Computed values

Formula & Symmetry & Case & Theory & Result \\
\hline
BeGa2O4 & Pnma & temperature: 300 & r2SCAN & max. principal κ_L (300 K, BTE, r2SCAN) 36.06 W/mK; mean κ_lat at 300 K with no phonon–isotope scattering (r2SCAN phonon BTE) 27.70 W/mK; four-phonon contribution to the total scattering rate of heat-carrying phonons at 300 K (BTE, r2SCAN) 3.5 %; κ-weighted median phonon MFP (r2SCAN, BTE, 300 K) 127.4 nm; lattice contribution to the thermal conductivity along a at 300 K (Boltzmann transport, r2SCAN functional) 18.26 W/mK; BTE-calculated b-direction phonon thermal conductivity κ_ph at 300 K in r2SCAN 36.06 W/mK \\
Zr3Te2 & #139 & - & r2SCAN+D4 & mean atomic volume 26.0 Å³ per atom \\
HgTe5 & P3221 & temperature: 300, bands: hse06, carriers: electrons, doping: 19 & strained cells' stresses (r2SCAN+rVV10) & input longitudinal modulus for the AMSET calculation 42 GPa \\
SnNa3Cl7 & #8 & - & r2SCAN+rVV10 & min ω_opt(Γ) 42 cm⁻¹; maximum zone-center phonon frequency with LO-TO splitting 330 cm⁻¹; average polar-mode frequency ⟨ω⟩ 115 cm⁻¹ \\
LiSi7B6 & #64 & compare: mixture & LDA against the same mixture relaxed again & ΔE_LDA vs. competing-phase mixture 50 meV/atom \\
Be2GeSiP4 & I-4 & - & r2SCAN+rVV10 & crystallographic density D_x 2.97 g/cm³; energy relative to the most stable decomposition products 0 meV/atom; atomisation energy per atom 4.26 eV atom⁻¹ \\
ordered Sr0.25Ca0.75AlSi & #187 & - & r2SCAN & mean atomic volume 23.0 Å³ per atom \\
zinc-blende SnC & F-43m & - & r2SCAN with independent particles and HSE06's gap, where absorption reaches 1 per μm & E(α = 1 μm⁻¹) 1.82 eV \\
Zn2AsBr & #122 & (102)-oriented surface & r2SCAN+rVV10 & surface energy σ 0.54 J/m2 \\
Ta2VO6 & P42/mnm & - & r2SCAN & formation energy per atom -2.97 eV atom⁻¹ \\
ScLiO2 & #141 & - & r2SCAN & formation energy per atom -3.25 eV atom⁻¹ \\
AlGaZnSiN4 & #7 & - & HSE06 & calculated smallest direct gap 4.87 eV; calculated band gap including spin-orbit coupling 4.75 eV \\
ordered BeGe0.5Si0.5N2 & #4 & - & r2SCAN & calculated E_g 5.18 eV \\
MnGa2S4 & I-4 & - & HSE06 & magnetization M 0.00 Bohr magnetons per atom \\
CrN2 & #187 & - & r2SCAN & pressure coefficient of the highest zone-center phonon frequency 4.63 cm⁻¹ per GPa; Grüneisen constant of the highest-wavenumber vibration at the Brillouin zone centre 1.31; pressure slope dν/dP of the highest-wavenumber Raman band 4.63 cm⁻¹ per GPa; minimum Grüneisen parameter of zone-center modes above 50 cm⁻¹ 0.73; hydrostatic bulk modulus 328 GPa; ω_max(Γ) without LO-TO splitting 1157 cm⁻¹ \\
AlYS3 & #62 & - & r2SCAN & magnetization M 0.00 Bohr magnetons per atom \\